{"compound": "Zn diffusion along the coincidence interface of Cu(111) with bcc Ta(110)", "system": "14:10 lattice match, 10.2° rotation, strains of 3.1% and -2.7% in Ta", "method": "PBEsol", "remark": "the same calculation in r2SCAN missed its lab check; an idealized interface", "ΔE_sub of Zn relative to the most stable Zn state there [eV]": 0.00, "energy of the Zn–vacancy pair on the Cu lattice sites above the Zn ground-state configuration there [eV]": 0.53}